Simulation summary

## the reaction H2* + O* → OH* + H* on Ru(0001) precovered with 11.8 O per nm², 1.02 nm² cell
optB88-vdW//rev-vdW-DF2 results
remark: the same calculation in rev-vdW-DF2 missed its lab check on clean surfaces' barriers; it binds differently on the clean surface
E_TS(covered) − E_TS(clean), both relative to the gas phase: 1.41 eV

## surface reaction *HBr → *Br + *H on the Mo(110) surface already carrying 6.2 bromine atoms per nm², 1.12 nm² of surface per periodic cell
RPBE//rev-vdW-DF2 results
remark: the saddle is mainly another motion than the bond's breaking; the clean surface's value is doubtful
E_TS(covered) − E_TS(clean), both relative to the gas phase: 0.24 eV

## the reaction Rh(acac)(CO)2* + O* → Rh(CH3C(O)CHC(CH2)O)(CO)2* + OH* on Rh(111) precovered with 5.1 O per nm², 1.57 nm² cell, acac: acetylacetonate
rev-vdW-DF2 results
remark: this method missed its lab check on clean surfaces' barriers; the clean surface's cell may differ in width
E_TS(covered) − E_TS(clean), both relative to the gas phase: 1.34 eV

## the reaction Ir(MeCp)(chd)* + O* → Ir(cyclo[C(CH2)CHCHCHCH])(chd)* + OH* on Ir(111) precovered with 5.0 O per nm², 1.61 nm² cell, chd: 1,3-cyclohexadiene
optB88-vdW//rev-vdW-DF2 results
remark: the same calculation in rev-vdW-DF2 missed its lab check on clean surfaces' barriers; the clean surface's cell may differ in width
E_TS(covered) − E_TS(clean), both relative to the gas phase: 0.35 eV